Simulation summary

When stannite copper cadmium germanium selenide (-1.2% equibiaxial strain in (001)) is calculated with PBEsol, the cell volume per atom is 22.4 A^3/atom.
When orthorhombic K2 Pd1 Se2 [No. 36] is calculated with PBEsol, the softest optical mode frequency at q = 0 (negative if unstable) is 18.66 cm^-1, the average high-frequency dielectric constant is 6.464 and the orientationally averaged refractive index in the long-wavelength limit is 2.542.
When monoclinic Br6 F3 Lu2 Y1 [No. 12] ([001] axis strained uniaxially by -0.5%) is calculated with PET-OMAD-S+D3(BJ) (machine-learned potential) (remark: without LO-TO splitting), the highest Γ-point phonon frequency is 482 cm^-1.
We ran HSE06 on tetragonal Cu1 Ge2 Pd1 Sr1 [No. 119] (under 12 GPa) (remark: without LO-TO splitting) and found that its highest Γ-point phonon frequency is 254 cm^-1.
We ran HSE06 on hexagonal Ag1 Cu3 Ni2 [No. 191] and found that its C44 is 48.51 GPa, its ν (Hill average) is 0.303, its polycrystalline P-wave velocity is 4.782 km s⁻¹, its polycrystalline transverse sound velocity is 2.543 km s⁻¹ and its Debye temperature from elastic constants is 357.3 K.
When Y2Se2Te [Immm] is calculated with PET-OMAD-S+D3(BJ) (machine-learned potential) (remark: without LO-TO splitting), the highest Γ-point phonon frequency is 208 cm^-1.
When B4N2AsP [Pm] (at 4.5 GPa) is calculated with r²SCAN, the d_max from As to its first coordination shell is 2.019 Å and the ΔV/V is -2.023 %.
We ran r²SCAN on triclinic F1 La1 O3 Se1 [No. 2] ([001] axis strained uniaxially by -3%) and found that its mean transverse strain ε_trans is -0.978 %.
We ran PBEsol on orthorhombic rubidium bisulfide [No. 63] (-1% equibiaxial strain in (001)) and found that its static dielectric constant ε_0 is 6.3.
We ran r²SCAN on cubic Al5 Co4 Si3 [No. 215] and found that its D_calc is 4.566 g/cm^3, its mean nearest-neighbour distance is 2.358 Å, its a-axis lattice constant is 5.490 Å, its mean nearest-neighbour (NN) distance of silicon for a coordination number of 4 is 2.358 Å and its mean nearest-neighbour (NN) distance of aluminum for a coordination number of 4 is 2.389 Å.
We ran mTASK on monoclinic B1 K1 Mg1 O3 [No. 15] (remark: doubtful) and found that its m_h* (harmonic average over directions) is 3.546 m0.
When rhombohedral ordered AlP0.75As0.25 [No. 160] is calculated with GFN1-xTB (tight binding), the C44 is 30.89 GPa, the ν (Hill average) is 0.280, the Vickers hardness (empirical model) is 5.364 GPa, the polycrystalline P-wave velocity is 6.606 km s⁻¹, the polycrystalline transverse sound velocity is 3.650 km s⁻¹ and the Debye temperature from elastic constants is 435.7 K.
When cubic Cl3 Pb1 [No. 225] is calculated with WC, the theoretical VBM–CBM gap is 0.44 eV.
We ran AM05 on rhombohedral Mg2 Pt1 Zn3 [No. 166] and found that its formation enthalpy is -0.43 eV atom⁻¹.
When orthorhombic B4 Pt1 V3 [No. 47] is calculated with r2SCAN+SOC, the formation enthalpy is -0.74 eV atom⁻¹.
When RhPt2Zn [Cmmm] is calculated with PET-OMat-S (machine-learned potential) (remark: without LO-TO splitting), the highest Γ-point phonon frequency is 212 cm^-1.